{"formula": "ZrCu", "sg": "Pm-3m", "xc": "PBE", "magnetic moment [Bohr magnetons per atom]": 0.2}
{"formula": "KAgO2", "sg": "Cmcm", "xc": "r2SCAN", "magnetic moment [Bohr magnetons per atom]": 0.0}
{"formula": "LiMn3O6", "sg": "C2/m", "xc": "r2SCAN+U", "magnetic moment [Bohr magnetons per atom]": 0.0}
{"formula": "hexagonal KNa2Cu3Te3", "sg": "P-6m2", "xc": "r2SCAN", "magnetic moment [Bohr magnetons per atom]": 0.0}
{"formula": "LiMn2Cl6", "sg": "Fdd2", "xc": "r2SCAN+U", "magnetic moment [Bohr magnetons per atom]": 1.0}
{"formula": "monoclinic CoSb2", "sg": "P2_1/c", "xc": "r2SCAN", "magnetic moment [Bohr magnetons per atom]": 0.0}
{"formula": "cubic BaAl2", "sg": "Fd-3m", "xc": "r2SCAN+rVV10", "magnetic moment [Bohr magnetons per atom]": 0.0}
{"formula": "Er2ZrS5", "sg": "Pnma", "xc": "r2SCAN", "remark": "4f moments left out", "magnetic moment [Bohr magnetons per atom]": 0.0}